Relaxed structures from a DFT study of C on Si's site at the Si core of the Frank partial of vacancy type in SiC (P63mc)

They can include metastable forms and reference structures, such as a clean host or a free molecule. Learned potentials proposed many of the starting structures, and made any amorphous part.

The defect in the perfect supercell (C385Si383, charge -2), relaxed in r2SCAN:
768
Lattice="15.992 -20.1532 0 15.992 20.1532 0 0 0 12.3107" pbc="T T T"
C 16.002 -18.304 0.014
Si 17.768 -17.652 0.004
C 17.767 -15.753 0.005
Si 15.992 -15.125 0.006
C 10.662 -13.229 0.001
C 15.993 -13.235 0.002
C 21.322 -13.232 0.002
Si 14.217 -12.601 0.001
Si 19.546 -12.601 0.001
C 10.66 -8.19 0
C 15.993 -8.192 0
C 21.325 -8.191 0
Si 7.103 -7.555 0.002
Si 12.437 -7.56 0.001
Si 17.769 -7.56 0.001
Si 23.102 -7.559 0.001
C 7.094 -5.66 0.006
C 12.433 -5.665 0.005
C 17.767 -5.665 0.004
C 23.1 -5.664 0.004
Si 5.315 -5.033 0.006
Si 10.655 -5.04 0.004
Si 15.99 -5.041 0.004
Si 21.323 -5.04 0.004
Si 26.656 -5.039 0.005
C 10.655 -3.151 0.002
C 15.991 -3.152 0.001
C 21.326 -3.152 0.001
C 26.66 -3.151 0.003
C 5.291 -3.147 0.016
Si 3.498 -2.512 0.012
Si 8.876 -2.52 0.002
Si 14.214 -2.521 0.001
Si 19.548 -2.521 0
Si 24.882 -2.52 0.001
C 30.208 -0.626 0.001
C 5.328 1.883 0
C 10.661 1.887 0
C 15.992 1.887 0
C 21.324 1.887 0
C 26.655 1.886 0
Si 7.105 2.516 0.002
Si 12.438 2.518 0.001
Si 17.769 2.518 0.001
Si 23.101 2.518 0.001
Si 28.432 2.516 0.001
C 7.104 4.411 0.005
C 12.436 4.413 0.004
C 17.767 4.413 0.004
C 23.098 4.413 0.004
C 28.429 4.41 0.005
Si 5.327 5.031 0.005
Si 10.66 5.038 0.004
Si 15.991 5.038 0.004
Si 21.321 5.037 0.004
Si 26.652 5.036 0.004
C 10.662 6.927 0.001
C 15.992 6.927 0.001
C 21.323 6.926 0.002
Si 8.886 7.557 0.001
Si 14.216 7.559 0.001
Si 19.546 7.558 0.001
Si 24.877 7.557 0.001
Si 21.323 10.08 -0.001
C 10.665 11.965 0.001
C 15.995 11.966 0.002
C 21.318 11.971 0.003
Si 12.441 12.598 0.002
Si 17.769 12.597 0.002
C 12.44 14.492 0.006
C 17.767 14.489 0.004
Si 16.012 15.149 0.038
Si 14.256 17.641 0.041
Si 16.004 20.096 0.013
C 16.091 17.069 0.169
Si 15.108 -17.652 1.54
C 15.104 -15.753 1.543
Si 13.327 -15.122 1.543
Si 18.654 -15.125 1.543
C 13.328 -13.233 1.54
C 18.657 -13.234 1.54
Si 11.551 -12.599 1.539
Si 16.881 -12.602 1.539
C 11.553 -10.704 1.536
C 16.883 -10.706 1.536
C 22.215 -10.704 1.536
Si 7.997 -10.076 1.536
Si 13.329 -10.08 1.536
Si 18.66 -10.081 1.536
C 7.993 -8.187 1.539
C 13.326 -8.191 1.539
C 18.659 -8.192 1.539
C 23.99 -8.189 1.539
Si 9.77 -7.558 1.54
Si 15.103 -7.56 1.54
Si 20.435 -7.56 1.54
Si 25.767 -7.558 1.54
C 9.765 -5.663 1.543
C 15.1 -5.665 1.543
C 20.434 -5.665 1.543
C 25.766 -5.663 1.543
Si 7.987 -5.037 1.543
Si 13.323 -5.04 1.543
Si 18.656 -5.041 1.543
Si 23.989 -5.04 1.543
C 13.324 -3.152 1.54
C 18.658 -3.152 1.54
C 23.993 -3.151 1.54
C 29.32 -3.153 1.54
C 2.467 -3.084 1.54
C 7.982 -3.149 1.54
Si 6.201 -2.519 1.539
Si 11.546 -2.52 1.539
Si 16.881 -2.521 1.539
Si 22.215 -2.521 1.54
Si 27.547 -2.519 1.54
C 0.891 -0.829 1.537
C 6.216 -0.626 1.536
C 11.55 -0.626 1.536
C 16.883 -0.626 1.536
C 22.216 -0.626 1.536
C 27.546 -0.626 1.536
Si 2.649 -0.057 1.537
Si 7.994 -0.002 1.536
Si 13.328 -0.002 1.536
Si 18.66 -0.002 1.536
Si 23.992 -0.002 1.536
Si 29.321 0.001 1.537
C 2.649 1.849 1.539
C 7.994 1.886 1.539
C 13.326 1.887 1.539
C 18.658 1.887 1.539
C 23.99 1.887 1.539
C 29.319 1.886 1.539
Si 4.432 2.499 1.54
Si 9.771 2.518 1.54
Si 15.103 2.518 1.54
Si 20.435 2.518 1.54
Si 25.766 2.518 1.54
C 4.434 4.399 1.543
C 9.771 4.413 1.543
C 15.102 4.413 1.543
C 20.433 4.413 1.543
C 25.763 4.412 1.543
Si 7.994 5.036 1.543
Si 13.325 5.038 1.543
Si 18.656 5.038 1.543
Si 23.987 5.037 1.543
C 7.997 6.925 1.54
C 13.328 6.927 1.54
C 18.657 6.927 1.54
C 23.988 6.926 1.54
Si 6.22 7.554 1.539
Si 11.551 7.558 1.54
Si 16.881 7.558 1.54
Si 22.211 7.558 1.539
C 11.554 9.453 1.536
C 16.883 9.453 1.536
C 22.212 9.453 1.536
Si 7.999 10.075 1.536
Si 13.33 10.078 1.536
Si 18.659 10.077 1.536
C 13.33 11.967 1.539
C 18.654 11.965 1.539
Si 15.107 12.598 1.54
Si 20.421 12.609 1.539
C 15.104 14.49 1.543
C 20.404 14.517 1.543
Si 13.329 15.115 1.543
Si 18.614 15.148 1.543
C 16.882 17.625 1.539
C 16.091 17.069 2.912
Si 16.012 15.149 3.047
Si 14.255 17.642 3.038
C 16.002 -18.304 3.064
Si 17.768 -17.652 3.076
C 17.767 -15.753 3.081
Si 15.992 -15.125 3.08
C 10.662 -13.229 3.079
C 15.993 -13.235 3.079
C 21.322 -13.232 3.078
Si 14.217 -12.601 3.078
Si 19.546 -12.601 3.078
C 8.886 -10.702 3.074
C 14.218 -10.706 3.074
C 19.549 -10.706 3.074
Si 10.663 -10.079 3.075
Si 15.995 -10.081 3.075
Si 21.326 -10.08 3.075
C 10.66 -8.19 3.077
C 15.993 -8.192 3.078
C 21.325 -8.191 3.078
Si 7.103 -7.555 3.077
Si 12.437 -7.56 3.078
Si 17.769 -7.56 3.079
Si 23.101 -7.559 3.079
C 7.094 -5.66 3.08
C 12.433 -5.665 3.082
C 17.767 -5.665 3.082
C 23.1 -5.664 3.083
Si 5.315 -5.033 3.079
Si 10.655 -5.04 3.081
Si 15.99 -5.041 3.082
Si 21.323 -5.04 3.082
Si 26.656 -5.039 3.081
C 10.655 -3.151 3.078
C 15.991 -3.152 3.079
C 21.326 -3.152 3.079
C 26.66 -3.151 3.079
C 5.291 -3.147 3.064
Si 3.498 -2.512 3.066
Si 8.876 -2.52 3.076
Si 14.214 -2.521 3.078
Si 19.548 -2.521 3.079
Si 24.882 -2.52 3.079
C 3.553 -0.626 3.08
C 8.884 -0.626 3.074
C 14.217 -0.626 3.075
C 19.549 -0.626 3.075
C 24.882 -0.626 3.075
C 30.208 -0.626 3.071
Si 5.328 -0.004 3.075
Si 10.661 -0.002 3.075
Si 15.994 -0.002 3.075
Si 21.326 -0.002 3.075
Si 26.658 -0.002 3.075
C 5.328 1.883 3.078
C 10.661 1.887 3.078
C 15.992 1.887 3.078
C 21.324 1.887 3.078
C 26.655 1.886 3.078
Si 7.105 2.516 3.078
Si 12.438 2.518 3.079
Si 17.769 2.518 3.079
Si 23.101 2.518 3.079
Si 28.432 2.516 3.078
C 7.104 4.411 3.082
C 12.436 4.413 3.082
C 17.767 4.413 3.082
C 23.098 4.413 3.082
C 28.429 4.41 3.082
Si 5.327 5.031 3.08
Si 10.66 5.038 3.082
Si 15.991 5.038 3.082
Si 21.321 5.037 3.082
Si 26.653 5.036 3.082
C 10.662 6.927 3.079
C 15.992 6.927 3.079
C 21.323 6.926 3.079
Si 8.886 7.557 3.078
Si 14.216 7.559 3.079
Si 19.546 7.558 3.078
Si 24.877 7.557 3.078
C 8.889 9.451 3.075
C 14.219 9.454 3.075
C 19.547 9.453 3.074
Si 10.665 10.077 3.075
Si 15.995 10.078 3.075
Si 21.323 10.08 3.073
C 10.665 11.965 3.078
C 15.995 11.966 3.076
C 21.318 11.972 3.074
Si 12.441 12.598 3.078
Si 17.769 12.597 3.077
C 12.44 14.492 3.081
C 17.767 14.489 3.082
Si 16.004 20.096 3.061
Si 15.11 -17.654 4.61
C 15.105 -15.755 4.617
Si 13.328 -15.123 4.619
Si 18.655 -15.122 4.619
C 13.328 -13.233 4.617
C 18.657 -13.233 4.617
Si 11.551 -12.599 4.617
Si 16.881 -12.602 4.617
C 11.552 -10.704 4.613
C 16.883 -10.706 4.613
C 22.215 -10.704 4.613
Si 7.997 -10.077 4.613
Si 13.329 -10.08 4.614
Si 18.66 -10.081 4.614
C 7.993 -8.188 4.615
C 13.326 -8.191 4.616
C 18.659 -8.191 4.617
C 23.991 -8.189 4.617
Si 9.77 -7.558 4.616
Si 15.103 -7.56 4.617
Si 20.436 -7.56 4.617
Si 25.768 -7.557 4.618
C 9.765 -5.663 4.62
C 15.1 -5.665 4.621
C 20.434 -5.665 4.622
C 25.768 -5.663 4.621
Si 7.987 -5.039 4.618
Si 13.323 -5.041 4.62
Si 18.657 -5.041 4.621
Si 23.99 -5.04 4.621
C 2.666 -3.153 4.621
C 7.981 -3.151 4.612
C 13.323 -3.152 4.617
C 18.659 -3.152 4.618
C 23.994 -3.151 4.619
C 29.355 -3.146 4.596
Si 6.199 -2.519 4.609
Si 11.546 -2.521 4.616
Si 16.881 -2.521 4.617
Si 22.216 -2.521 4.618
Si 27.562 -2.518 4.607
C 0.896 -0.627 4.616
C 6.217 -0.626 4.612
C 11.55 -0.626 4.613
C 16.883 -0.626 4.614
C 22.216 -0.626 4.614
C 27.549 -0.626 4.612
Si 2.668 0.001 4.616
Si 7.995 -0.002 4.613
Si 13.328 -0.002 4.614
Si 18.66 -0.002 4.614
Si 23.993 -0.002 4.614
Si 29.325 -0.004 4.612
C 2.667 1.886 4.618
C 7.994 1.886 4.616
C 13.326 1.887 4.617
C 18.658 1.887 4.617
C 23.99 1.887 4.617
C 29.322 1.883 4.615
Si 4.442 2.516 4.617
Si 9.771 2.518 4.617
Si 15.103 2.518 4.617
Si 20.435 2.518 4.618
Si 25.767 2.517 4.618
C 4.441 4.41 4.621
C 9.771 4.413 4.621
C 15.102 4.414 4.621
C 20.433 4.413 4.621
C 25.764 4.412 4.621
Si 7.994 5.036 4.62
Si 13.325 5.038 4.62
Si 18.656 5.038 4.62
Si 23.987 5.037 4.62
C 7.997 6.925 4.618
C 13.328 6.927 4.618
C 18.657 6.927 4.618
C 23.988 6.926 4.618
Si 6.22 7.554 4.616
Si 11.552 7.559 4.617
Si 16.881 7.559 4.617
Si 22.211 7.558 4.616
C 11.555 9.455 4.613
C 16.883 9.454 4.614
C 22.212 9.454 4.612
Si 8 10.075 4.614
Si 13.332 10.082 4.614
Si 18.659 10.078 4.614
C 13.334 11.973 4.615
C 18.657 11.966 4.616
Si 15.111 12.611 4.608
Si 20.433 12.597 4.617
C 15.118 14.519 4.601
C 20.43 14.491 4.621
Si 13.337 15.121 4.612
Si 18.655 15.114 4.62
Si 16.898 17.641 4.57
C 16 17.007 6.13
Si 14.227 17.636 6.148
C 15.995 -18.271 6.155
Si 17.77 -17.637 6.156
C 17.768 -15.744 6.16
Si 15.991 -15.123 6.157
C 10.662 -13.229 6.156
C 15.992 -13.234 6.155
C 21.323 -13.229 6.156
Si 14.216 -12.6 6.156
Si 19.546 -12.6 6.155
C 8.886 -10.702 6.152
C 14.218 -10.705 6.152
C 19.549 -10.705 6.152
Si 10.663 -10.079 6.152
Si 15.994 -10.081 6.153
Si 21.326 -10.079 6.153
C 10.66 -8.19 6.155
C 15.992 -8.192 6.155
C 21.325 -8.19 6.156
Si 7.106 -7.558 6.156
Si 12.437 -7.56 6.156
Si 17.769 -7.56 6.156
Si 23.102 -7.558 6.157
C 7.103 -5.664 6.159
C 12.433 -5.665 6.159
C 17.767 -5.665 6.16
C 23.102 -5.664 6.161
Si 5.327 -5.039 6.159
Si 10.655 -5.04 6.158
Si 15.989 -5.041 6.159
Si 21.324 -5.04 6.16
Si 26.661 -5.037 6.157
C 5.326 -3.151 6.156
C 10.654 -3.151 6.155
C 15.991 -3.152 6.157
C 21.327 -3.152 6.157
C 26.671 -3.149 6.152
Si 3.552 -2.519 6.156
Si 8.876 -2.521 6.153
Si 14.213 -2.521 6.156
Si 19.549 -2.521 6.156
Si 24.888 -2.52 6.154
C 3.555 -0.626 6.153
C 8.884 -0.626 6.151
C 14.216 -0.626 6.152
C 19.55 -0.626 6.152
C 24.884 -0.626 6.152
C 30.213 -0.625 6.151
Si 0.005 -0.005 6.152
Si 5.331 -0.002 6.153
Si 10.661 -0.002 6.152
Si 15.994 -0.002 6.153
Si 21.327 -0.002 6.153
Si 26.66 -0.003 6.152
C 5.331 1.886 6.155
C 10.661 1.887 6.155
C 15.992 1.887 6.156
C 21.324 1.887 6.156
C 26.657 1.886 6.155
Si 7.107 2.518 6.156
Si 12.437 2.518 6.156
Si 17.769 2.519 6.156
Si 23.101 2.518 6.156
Si 28.434 2.515 6.155
C 7.106 4.412 6.16
C 12.436 4.414 6.16
C 17.767 4.414 6.16
C 23.098 4.413 6.16
C 28.43 4.41 6.159
Si 5.329 5.036 6.159
Si 10.66 5.038 6.159
Si 15.99 5.038 6.16
Si 21.322 5.038 6.159
Si 26.653 5.035 6.159
C 10.662 6.927 6.156
C 15.992 6.928 6.157
C 21.323 6.927 6.156
Si 8.886 7.557 6.156
Si 14.216 7.56 6.156
Si 19.546 7.558 6.156
Si 24.877 7.556 6.156
C 8.889 9.452 6.152
C 14.219 9.455 6.152
C 19.548 9.453 6.152
Si 10.666 10.078 6.153
Si 15.994 10.082 6.151
Si 21.324 10.076 6.152
C 10.667 11.967 6.155
C 15.992 11.974 6.152
C 21.322 11.965 6.155
Si 12.444 12.601 6.155
Si 17.77 12.598 6.156
C 12.448 14.496 6.156
C 17.77 14.491 6.159
Si 15.997 15.122 6.152
Si 15.106 -17.639 7.695
C 15.103 -15.745 7.699
Si 13.327 -15.119 7.698
Si 18.656 -15.119 7.698
C 13.327 -13.231 7.695
C 18.658 -13.23 7.695
Si 11.551 -12.598 7.695
Si 16.88 -12.602 7.695
C 11.552 -10.703 7.691
C 16.883 -10.706 7.691
C 22.215 -10.703 7.691
Si 7.998 -10.078 7.691
Si 13.329 -10.08 7.691
Si 18.66 -10.081 7.692
C 7.995 -8.189 7.694
C 13.326 -8.191 7.694
C 18.659 -8.192 7.694
C 23.993 -8.188 7.695
Si 9.771 -7.559 7.695
Si 15.103 -7.56 7.695
Si 20.436 -7.56 7.695
Si 25.77 -7.556 7.695
C 9.768 -5.664 7.699
C 15.1 -5.665 7.699
C 20.434 -5.665 7.699
C 25.772 -5.661 7.699
Si 7.991 -5.04 7.698
Si 13.322 -5.041 7.698
Si 18.656 -5.041 7.698
Si 23.993 -5.039 7.698
C 2.665 -3.151 7.695
C 7.991 -3.152 7.695
C 13.322 -3.152 7.695
C 18.658 -3.152 7.696
C 23.999 -3.151 7.696
C 29.333 -3.147 7.696
Si 6.216 -2.52 7.694
Si 11.544 -2.521 7.695
Si 16.881 -2.521 7.695
Si 22.218 -2.521 7.695
Si 27.555 -2.519 7.695
C 0.892 -0.627 7.692
C 6.22 -0.626 7.691
C 11.55 -0.626 7.691
C 16.883 -0.626 7.691
C 22.217 -0.626 7.691
C 27.549 -0.625 7.691
Si 2.668 -0.002 7.692
Si 7.996 -0.002 7.691
Si 13.327 -0.002 7.691
Si 18.66 -0.002 7.692
Si 23.994 -0.002 7.692
Si 29.325 -0.003 7.692
C 2.667 1.886 7.694
C 7.996 1.887 7.694
C 13.326 1.887 7.694
C 18.658 1.887 7.694
C 23.991 1.886 7.694
C 29.322 1.885 7.694
Si 4.443 2.517 7.695
Si 9.772 2.518 7.695
Si 15.103 2.519 7.695
Si 20.435 2.518 7.695
Si 25.768 2.517 7.695
C 4.441 4.411 7.699
C 9.771 4.413 7.699
C 15.101 4.414 7.699
C 20.433 4.414 7.699
C 25.765 4.412 7.699
Si 7.995 5.037 7.698
Si 13.325 5.039 7.698
Si 18.656 5.038 7.698
Si 23.988 5.037 7.698
C 7.997 6.926 7.695
C 13.328 6.928 7.696
C 18.657 6.928 7.695
C 23.989 6.926 7.695
Si 6.22 7.556 7.695
Si 11.551 7.559 7.695
Si 16.88 7.561 7.695
Si 22.212 7.557 7.695
C 11.555 9.454 7.691
C 16.882 9.457 7.691
C 22.213 9.452 7.691
Si 8 10.076 7.692
Si 13.331 10.08 7.692
Si 18.659 10.078 7.692
C 13.331 11.97 7.695
C 18.658 11.966 7.694
Si 15.107 12.603 7.695
Si 20.434 12.596 7.695
C 15.11 14.499 7.699
C 20.432 14.49 7.698
Si 13.334 15.119 7.698
Si 18.657 15.114 7.698
Si 16.886 17.636 7.695
C 15.996 -18.271 9.234
Si 17.77 -17.637 9.234
C 17.768 -15.744 9.237
Si 15.991 -15.123 9.239
C 10.662 -13.229 9.234
C 15.992 -13.234 9.235
C 21.323 -13.229 9.234
Si 14.216 -12.6 9.234
Si 19.546 -12.6 9.234
C 8.886 -10.702 9.23
C 14.218 -10.705 9.23
C 19.549 -10.705 9.23
Si 10.663 -10.079 9.231
Si 15.994 -10.081 9.23
Si 21.326 -10.079 9.231
C 10.66 -8.19 9.234
C 15.992 -8.192 9.233
C 21.325 -8.19 9.233
Si 7.106 -7.558 9.234
Si 12.437 -7.56 9.234
Si 17.769 -7.56 9.234
Si 23.102 -7.558 9.234
C 7.103 -5.664 9.238
C 12.433 -5.665 9.238
C 17.767 -5.665 9.238
C 23.102 -5.664 9.237
Si 5.327 -5.039 9.237
Si 10.655 -5.04 9.238
Si 15.989 -5.041 9.237
Si 21.324 -5.04 9.237
Si 26.661 -5.037 9.239
C 5.326 -3.151 9.234
C 10.654 -3.151 9.236
C 15.991 -3.152 9.234
C 21.327 -3.152 9.234
C 26.671 -3.149 9.24
Si 3.552 -2.519 9.233
Si 8.876 -2.52 9.236
Si 14.213 -2.521 9.233
Si 19.549 -2.521 9.233
Si 24.888 -2.52 9.236
C 3.555 -0.626 9.23
C 8.883 -0.626 9.23
C 14.216 -0.626 9.23
C 19.55 -0.626 9.23
C 24.884 -0.626 9.231
C 30.213 -0.626 9.232
Si 0.005 -0.005 9.232
Si 5.331 -0.002 9.23
Si 10.661 -0.002 9.231
Si 15.994 -0.002 9.23
Si 21.327 -0.002 9.23
Si 26.66 -0.003 9.232
C 5.331 1.886 9.233
C 10.661 1.887 9.233
C 15.992 1.887 9.233
C 21.324 1.887 9.233
C 26.657 1.886 9.234
Si 7.107 2.518 9.234
Si 12.437 2.519 9.234
Si 17.769 2.519 9.234
Si 23.101 2.518 9.234
Si 28.434 2.515 9.235
C 7.106 4.412 9.237
C 12.436 4.414 9.238
C 17.767 4.414 9.238
C 23.098 4.413 9.237
C 28.43 4.41 9.238
Si 5.329 5.036 9.237
Si 10.66 5.038 9.237
Si 15.99 5.038 9.237
Si 21.322 5.038 9.237
Si 26.653 5.035 9.237
C 10.662 6.927 9.235
C 15.992 6.928 9.234
C 21.323 6.927 9.235
Si 8.886 7.557 9.234
Si 14.216 7.56 9.234
Si 19.546 7.558 9.234
Si 24.877 7.556 9.234
C 8.889 9.452 9.23
C 14.219 9.455 9.23
C 19.548 9.453 9.23
Si 10.666 10.078 9.231
Si 15.994 10.082 9.232
Si 21.324 10.076 9.231
C 10.667 11.967 9.234
C 15.992 11.974 9.237
C 21.322 11.965 9.233
Si 12.444 12.601 9.236
Si 17.77 12.598 9.234
C 12.448 14.496 9.241
C 17.77 14.491 9.238
Si 15.997 15.122 9.244
Si 14.227 17.635 9.242
C 16.001 17.007 9.261
Si 15.11 -17.655 10.78
C 15.105 -15.755 10.781
Si 13.328 -15.123 10.777
Si 18.655 -15.122 10.777
C 13.328 -13.233 10.773
C 18.657 -13.233 10.774
Si 11.551 -12.599 10.773
Si 16.881 -12.601 10.773
C 11.552 -10.704 10.769
C 16.883 -10.706 10.769
C 22.215 -10.704 10.769
Si 7.997 -10.077 10.77
Si 13.329 -10.08 10.769
Si 18.66 -10.081 10.77
C 7.993 -8.188 10.773
C 13.326 -8.191 10.772
C 18.659 -8.191 10.772
C 23.991 -8.189 10.772
Si 9.77 -7.558 10.773
Si 15.103 -7.56 10.773
Si 20.436 -7.56 10.773
Si 25.768 -7.557 10.773
C 9.765 -5.663 10.777
C 15.1 -5.665 10.777
C 20.434 -5.665 10.776
C 25.768 -5.663 10.776
Si 7.987 -5.039 10.778
Si 13.323 -5.041 10.776
Si 18.657 -5.041 10.776
Si 23.99 -5.04 10.776
C 2.666 -3.153 10.77
C 7.981 -3.151 10.778
C 13.323 -3.152 10.773
C 18.659 -3.152 10.773
C 23.994 -3.151 10.773
C 29.355 -3.146 10.795
Si 6.199 -2.519 10.78
Si 11.546 -2.521 10.773
Si 16.881 -2.521 10.772
Si 22.216 -2.521 10.772
Si 27.562 -2.519 10.783
C 0.896 -0.627 10.768
C 6.217 -0.626 10.77
C 11.55 -0.626 10.769
C 16.883 -0.626 10.769
C 22.216 -0.626 10.769
C 27.549 -0.626 10.771
Si 2.668 0.001 10.768
Si 7.995 -0.002 10.77
Si 13.328 -0.002 10.769
Si 18.66 -0.002 10.769
Si 23.993 -0.002 10.769
Si 29.325 -0.005 10.772
C 2.667 1.886 10.771
C 7.994 1.886 10.772
C 13.326 1.887 10.772
C 18.658 1.887 10.772
C 23.99 1.887 10.772
C 29.322 1.883 10.774
Si 4.442 2.516 10.772
Si 9.771 2.518 10.773
Si 15.103 2.518 10.773
Si 20.435 2.518 10.773
Si 25.767 2.517 10.773
C 4.441 4.41 10.776
C 9.77 4.413 10.777
C 15.102 4.414 10.776
C 20.433 4.413 10.776
C 25.764 4.412 10.776
Si 7.994 5.036 10.776
Si 13.325 5.038 10.776
Si 18.656 5.038 10.776
Si 23.987 5.037 10.776
C 7.997 6.925 10.773
C 13.328 6.927 10.773
C 18.657 6.927 10.773
C 23.988 6.926 10.773
Si 6.22 7.554 10.773
Si 11.552 7.559 10.773
Si 16.881 7.559 10.772
Si 22.211 7.558 10.773
C 11.556 9.455 10.769
C 16.883 9.454 10.769
C 22.212 9.454 10.77
Si 8 10.075 10.77
Si 13.332 10.082 10.77
Si 18.659 10.077 10.769
C 13.334 11.973 10.774
C 18.657 11.966 10.772
Si 15.111 12.611 10.782
Si 20.433 12.597 10.772
C 15.118 14.519 10.796
C 20.43 14.491 10.776
Si 13.337 15.122 10.784
Si 18.655 15.114 10.776
Si 16.898 17.641 10.82
C 8.886 -10.702 12.308
C 14.218 -10.706 12.307
C 19.549 -10.706 12.308
Si 10.663 -10.079 12.308
Si 15.995 -10.081 12.308
Si 21.326 -10.08 12.308
C 3.552 -0.626 12.303
C 8.884 -0.626 12.308
C 14.217 -0.626 12.307
C 19.549 -0.626 12.307
C 24.882 -0.626 12.308
Si 5.328 -0.004 12.308
Si 10.661 -0.002 12.308
Si 15.994 -0.002 12.308
Si 21.326 -0.002 12.308
Si 26.658 -0.002 12.309
C 8.889 9.451 12.308
C 14.219 9.454 12.308
C 19.547 9.453 12.308
Si 10.665 10.077 12.308
Si 15.995 10.078 12.308
